Computed values

a CuInP2S6-type monolayer of CuInP2S6 at the transition state of uniform reversal with its dipole opposite to the polar form's (the polar form is taken with its dipole pointing up, in an applied vertical field D/ε0, positive upward, atoms held fixed) was studied in r2SCAN+rVV10 (remark: not checked against measurements), where its energy relative to its polar form at -2 V/nm equals 226.60 meV per 10-atom cell, its energy relative to its polar form at -1 V/nm equals 236.23 meV per 10-atom cell, its energy relative to its polar form at -0.4 V/nm equals 242.07 meV per 10-atom cell, its energy relative to its polar form at 0 V/nm equals 245.99 meV per 10-atom cell, its energy relative to its polar form at 0.4 V/nm equals 249.93 meV per 10-atom cell and its energy relative to its polar form at 1 V/nm equals 255.88 meV per 10-atom cell.